{"compound": "monoclinic PtSrP₆", "space_group": "C2/m, No. 12", "method": "r²SCAN", "mean Pt-site bond distance (CN = 4) [Å]": 2.376}